Simulation summary

Formula	Symmetry	System	Functional	Elastic strain energy [meV/atom]	Uniaxial normal stress (compression negative) [GPa]
wurtzite InP	P63mc	+4.5% uniaxial strain along [0001]	PET-OMat-S (machine-learned potential)	17.30	4.564